Calculated properties

| Formula | System | Functional | Remark | Optical permittivity normal to (001) |
|---|---|---|---|---|
| bulk tetragonal (P4mm) KNbO3 | stress-free | PBEsol on r2SCAN+rVV10 geometries | not checked against measurements | 5.02 |